r²SCAN+D3(BJ)-ATM run on ZnCd2C3N6 (space group C2/m), -1% biaxial strain in the (010) plane finished: volume = 12 Å³/atom
HSE06 hybrid DFT run on Zr3Zn2In (space group P4/mmm, #123) finished: volume = 20 Å³/atom
vdW-DF3-opt2 run on ScCu5 (space group F-43m, #216) finished: volume = 13 Å³/atom
MS2 run on TaZr2TiN4 (space group Pmm2, #25) finished: volume = 11 Å³/atom